Task: estimate the PBEsol + Kubo-Greenwood result for titanium atoms randomly occupying iridium lattice sites in Ir (space group Fm-3m) (concentration of 5.8 per 100 host sites, no thermal vibrations, isotropic average) (remark: spin-orbit coupling, which is left out, would probably raise it).
Answer: residual resistivity 18.5 μΩ cm and residual resistivity per defect concentration 3.2 μΩ cm per % of sites

Task: estimate the hybrid DFT (HSE06) result for a silicon-on-lanthanum substitution next to an yttrium-on-lanthanum substitution in hexagonal La2O3 (space group P-3m1) (charge 0, spin 1/2, about Cs symmetry, nucleus: Y with 7 O at 2.19 to 2.96 Å and 1 Si at 3.19 Å, part of the defect and with the most spin) (remark: this charge is never the stable one; the isotropic part lacks core polarization).
Answer: principal ⁸⁹Y hyperfine value (smallest in size) -15.6 MHz, principal ⁸⁹Y hyperfine value (middle in size) -17.0 MHz and principal ⁸⁹Y hyperfine value (largest in size) -19.2 MHz

Task: estimate the DFT (r2SCAN) result for an O atom (bonded to 2 In and 1 Zn; 3.94 Å from the defect) at interstitial H (charge +1; as a hydroxyl; nearest metals In at 2.7 Å, In at 2.8 Å, Zn at 2.8 Å, In at 2.9 Å and In at 3.1 Å) in amorphous indium-zinc oxide (2:1 In:Zn) (remark: such values missed their lab check; a learned potential made the glass).
Answer: quadrupole coupling C_Q of ¹⁷O 4.23 MHz and field-gradient asymmetry η 0.55

Q: What does PBEsol on r2SCAN+rVV10 geometries give for an isolated slab with 5 metal-atom layers built from bulk P42/nmc HfO2 in the (101) orientation (indexing cell 3.6 Å × 3.6 Å × 5.2 Å, H2O uptake of 4 per 45 Å² per side) (remark: the same calculation in r2SCAN+rVV10 missed its lab check; the bare film is only metastable; it may have no barrier to the lower form; only metastable)?
A: The energy change from the bare film (per H2O taken up, negative if favorable) is -1.192 eV.

Task: estimate the PBE0-D3(BJ)/SMD//B3LYP-D4 result for the aqueous cleavage of the Si-O bond of Si(CH2CH2CF3)(CH3)2-OSiH3 (a cluster model of a silylated oxide or low-k film) by water (helped by H3PO4) (3 further explicit waters, etchant at 1 mol/L, direct path with no adduct) (remark: this method missed its lab check; the change with temperature is unreliable).
Answer: log10 of the Eyring rate per bond in s⁻¹ (80 °C, 1 mol/L of etchant) -4.6 and log10 of the Eyring rate per bond in s⁻¹ (160 °C, 1 mol/L of etchant) -3.4

Task: estimate the hybrid DFT (HSE06) result for a selenium-on-phosphorus substitution next to hydrogen at an interstitial site in zinc-blende InP (space group F-43m) (energetically preferred configuration in each charge state) (remark: the pair may not be bound).
Answer: change in formation energy at a hydrostatic volume change of -1.5% (charge +2, Fermi level at the valence band top) 158 meV, change in formation energy at a hydrostatic volume change of +1.5% (charge +2, Fermi level at the valence band top) -154 meV, change in formation energy at -2% biaxial strain in the (001) plane in the most favourable orientation (charge +2, Fermi level at the valence band top) 306 meV, change in formation energy at +2% biaxial strain in the (001) plane in the most favourable orientation (charge +2, Fermi level at the valence band top) 39 meV, change in formation energy at -1% strain under uniaxial stress along [110] in the most favourable orientation (charge +2, Fermi level at the valence band top) 140 meV and change in formation energy at +1% strain under uniaxial stress along [110] in the most favourable orientation (charge +2, Fermi level at the valence band top) -1 meV

Task: estimate the rev-vdW-DF2 result for H2 adsorbed on Ru(10-15) precovered with 1.8 chd per nm² (1.69 nm² cell, chd: 1,3-cyclohexadiene) (remark: an adsorbed state may be short-lived; it may split as it lands).
Answer: shortest bond from adsorbate H to surface Ru 1.74 Å and H-H bond length within the adsorbate 0.95 Å

Q: What does RPBE//rev-vdW-DF2 give for SiH2Cl2* dissociation to SiHCl2* and H* on C6H6-precovered (1.7 nm⁻²), Si-terminated C54-TiSi2(111) (supercell area of 1.82 nm²) (remark: it may split as it lands; the reactant is unbound in this method, so this means little)?
A: The activation barrier from the adsorbed reactant is 0.02 eV.

Q: What does RPBE on r2SCAN+rVV10 geometries give for a (001)-oriented ferroelectric PbZr0.5Ti0.5O3 film (P4mm) sandwiched between short-circuited VN(001) electrodes (17 cation planes thick, ending in PbO, ordered alloy, rock-salt VN strained to fit the film, abrupt single-domain model) (remark: not checked against measurements; carriers spilled into the film in r2SCAN+rVV10, so barriers and fields reflect a pinned band edge, not the interface)?
A: The out-of-plane electric field in the film (negative if it opposes the polarization) is 1.7 MV/cm.

Q: What does r2SCAN+rVV10 give for one Ne atom in a-GeS2 (at the bottleneck of one simulation cell, centered 2.69 Å from the nearest atom of the unperturbed glass, shortest guest–host contact Ne···S 2.78 Å) (remark: a learned potential made the glass; the top is approximate, as no saddle converged)?
A: The length of the hop over the barrier is 3.4 Å, the largest net move of an atom of the glass in the hop over the barrier is 0.4 Å, the barrier of that single hop from its shallower side (at coarser settings) is 0.11 eV and the barrier of that single hop from its deeper side (at coarser settings) is 0.12 eV.

Q: What does RPBE//rev-vdW-DF2 give for CH3 adsorbed on Co/Si-terminated CoSi(100) precovered with 0.6 iPr-dad per nm² (1.56 nm² cell, iPr-dad: 1,4-diisopropyl-1,4-diazabutadiene) (remark: the same calculation in rev-vdW-DF2 missed its lab check on clean surfaces)?
A: The adsorption energy (negative if bound) is -1.74 eV.

Q: What does PBE0-D3(BJ)/SMD//B3LYP-D4 give for silicon–carbon bond rupture by OH⁻ together with N(CH3)4⁺ in water for the Si(OH)F2–CH3 cluster representing a low-k organosilicate (reactants plus 3 explicit H2O, preformed etchant complex conc. 1 M, associative mechanism) (remark: this method missed its lab check)?
A: The Gibbs energy barrier at 25 °C (largest rise from the reactants or any minimum reached first) is 138.8 kJ/mol and the log10 of the Eyring rate per bond in s⁻¹ (25 °C, 1 mol/L of preassociated etchant) is -11.5.

Q: What does DFT (r2SCAN) give for a complex of one oxygen vacancy and 2 hydrogen atoms near the interface of Si4O5N2 on Si(001) (4.7 Å deep in a-Si4O5N2, measured from interface 1) (remark: one site in one model; one charge is only metastable; the passivant doesn't stay bonded at the defect; the defect moves or rebonds away from this site; its rebonding leaves an atom further out short of a bond; the same calculation in HSE06 missed its lab check)?
A: The transition level above valence band of Si (+4/+3) is -1.36 eV and the transition level above valence band of Si (+3/+2) is -0.63 eV.

Task: estimate the ωB97M-V/SMD//B3LYP-D4 result for the reaction of H3O⁺(aq) with the InAs model cluster In(OH)2(H2O)-AsH2 that hydrolyzes the In–As bond (2 additional explicit water molecules, 1 M etchant, hydrolysis) (remark: this method missed its lab check; the change with temperature is unreliable; the metal has fewer neighbors than in many solids, so may react far more easily than its film; the metal may hold too few waters; ωB97M-V's barriers on metals are below measured ones).
Answer: Gibbs energy barrier at 80 °C (largest rise from the reactants or any minimum reached first) 105.6 kJ/mol, log10 of the Eyring rate per bond in s⁻¹ (80 °C, 1 mol/L of etchant) -2.8, Gibbs energy barrier at 160 °C (largest rise from the reactants or any minimum reached first) 107.3 kJ/mol and log10 of the Eyring rate per bond in s⁻¹ (160 °C, 1 mol/L of etchant) 0.0

Q: What does rev-vdW-DF2 give for fluorine interstitial in the subsurface region of Cu(100) (6 F* per cell, areal density 10.2 nm⁻², weakest-binding one moved to its minimum-energy site 2.15–4.3 Å under the surface, other F* staying adsorbed) (remark: this method missed its lab check on pure metals; a host atom moved far off its site; metastable, as a structure with a displaced host atom lies lower)?
A: The energy relative to F on the surface is 2.52 eV.

Task: estimate the ωB97M-V//r2SCAN+rVV10 result for EtSH adsorbed on GaN(0001), with H on three in four of the top Ga atoms (molecularly adsorbed at 0.95 per nm²) (remark: not checked against measurements; the slab has an unscreened polarization field).
Answer: adsorption energy (negative if bound) -1.42 eV